First-principles data

r²SCAN ΔSCF on r²SCAN+rVV10 geometries gives a C atom (in a molecule with no bond to the surface; bonded to H and 2 C; one of 2 alike) of intact adsorbed pyrrole on OH-terminated amorphous HfO2 (6.7 OH nm⁻²) (coverage 0.84 per nm²) (remark: its lab check passed, but had no case like this; one small patch, and a learned potential made the glass) a C 1s binding energy (referenced to the vacuum level of the adsorbate-free surface, calibrated to one measured line) of 289.08 eV.

PBEsol ΔSCF on r²SCAN+rVV10 geometries gives a C atom (in C5O5W; bonded to O and W; C-O 1.15 Å, C-W 1.96 Å) of the adsorbed product of the step W(CO)6 → W(CO)5* + CO on α-cristobalite SiO2(101) with 4.9 single silanols per nm² (coverage 0.61 per nm²) (remark: its lab check passed, but had no case like this; the product may have lower forms) a C 1s binding energy (referenced to the vacuum level of the adsorbate-free surface, calibrated to one measured line) of 291.77 eV.

RPBE ΔSCF on r²SCAN+rVV10 geometries predicts that a C atom (bonded to 3 H and N) of intact adsorbed MeNH2 on Ru(0001), with a full layer of H in fcc hollows (coverage 0.99 per nm²) (remark: its lab check passed, but had no case like this) has a C 1s binding energy (referenced to the Fermi level, calibrated to one measured line) of 285.92 eV.

r²SCAN ΔSCF on r²SCAN+rVV10 geometries gives a C atom (in a molecule with no bond to the surface; bonded to 3 C and Ru; one of 3 alike) of intact adsorbed (2,4-dimethylpentadienyl)(ethylcyclopentadienyl)ruthenium on hydroxylated α-Al2O3(0001), with 15.3 bridging OH per nm² (coverage 0.73 per nm²) (remark: its lab check passed, but had no case like this) a C 1s binding energy (referenced to the vacuum level of the adsorbate-free surface, calibrated to one measured line) of 289.40 eV.

PBEsol ΔSCF on r²SCAN+rVV10 geometries predicts that a C atom (in C10H31N5Ta, which has no bond to the surface; bonded to 3 H and N; one of 10 alike) of reacted Ta(NMe2)5 (turned into C10H31N5Ta (with H from the slab, with no bond to the surface)) on β-Si3N4(0001) with 6.0 OH and 6.0 NH per nm² (coverage 0.67 per nm²) (remark: its lab check passed, but had no case like this; the surface is metastable, as it has a lower form; other products may be lower) has a C 1s binding energy (referenced to the vacuum level of the adsorbate-free surface, calibrated to one measured line) of 291.81 eV.